Calculations on Bi2SbTe3 [P-3m1, No. 164] with GGA-PBE yield a density of states at the Fermi level of 0.548 states/eV per atom. Calculations on TaW [Cmme, No. 67] (-0.5% biaxial strain in the (100) plane) with GGA-PBEsol yield an average volume per atom of 16.5 Å³ per atom. With PBE+D3(BJ), we obtain for MoReS8W2 [P3m1, No. 156] (at 4 GPa) a volume strain εV of -5.771 %. Calculations on Ag2Au [P63/mmc, No. 194] (at 6 GPa) with GGA-PBEsol (remark: doubtful) yield a ρ_calc of 13.91 g cm⁻³.